First-principles data

## Si dangling bond (backed by three O) with added F near the interface of SiO2 on Si0.75Ge0.25(110) strained to Si, at a depth of 4.3 Å in amorphous SiO₂ from interface 2
r²SCAN results
remark: one site in one model; shallow levels aren't counted; a lower structure may be missing
stable charge across the gap of Si0.75Ge0.25: 0.00 e

## Si dangling bond (backed by two Ge and one Si) with added Br near the interface of HfO2/SiO2 on Si0.75Ge0.25(001) strained to Si, 0.6 Å into the Si₀.₇₅Ge₀.₂₅ from interface 4, lower (001) face of Si₀.₇₅Ge₀.₂₅ against SiO₂
r²SCAN results
remark: one site in one model; shallow levels aren't counted; a lower structure may be missing
stable charge across the gap of Si0.75Ge0.25: 0.00 e